DFT results

formula; case; functional; remark; result
RuCl₄* scission to RuCl₃* + Cl* on Al-terminated RuAl (100) precovered by 5.6 Cl nm⁻²; surface cell area 1.07 nm²; RPBE//rev-vdW-DF2; "the barrier may be too high, as the path starts above the reactants' lowest state; the layer rearranges into a higher form than its reference, and a lower one may exist; the search may have missed a lower arrangement of the layer"; "activation barrier from the adsorbed reactant 0.58 eV; energy of the transition state relative to the gas-phase reactant -1.90 eV; energy of the transition state less that on the clean surface, both relative to the gas 3.13 eV"
reaction Co(iPr-amd)2* → Co(CH3CH(CH3)NC(CH2)NCH(CH3)CH3)(iPr-amd)* + H* on Si-terminated CoSi2(111) precovered with 6.1 H per nm²; 1.49 nm² cell, iPr-amd: N,N'-diisopropylacetamidinate; r2SCAN+rVV10//rev-vdW-DF2; "the same calculation in rev-vdW-DF2 missed its lab check on clean surfaces' barriers; may be bound too weakly, as this method favours another spin"; activation barrier from the adsorbed reactant 0.90 eV
cyclo[CCCH₂CHCCHCHCH]_ads → cyclo[CCCHCHCCHCHCH]_ads + H_ads at the rhodium (100) surface; -; r2SCAN+rVV10//rev-vdW-DF2; the same calculation in rev-vdW-DF2 missed its lab check; activation barrier from the adsorbed reactant 0.99 eV
the reaction CH3CH(CH3)OH* → CH3CH(CH3)O* + H* on Mo(110) precovered with 10.7 O per nm²; 1.12 nm² cell; r2SCAN+rVV10//rev-vdW-DF2; "the same calculation in rev-vdW-DF2 missed its lab check on clean surfaces' barriers; the layer has a lower arrangement that the search missed"; "activation barrier from the adsorbed reactant 0.76 eV; energy of the transition state less that on the clean surface, both relative to the gas 0.14 eV"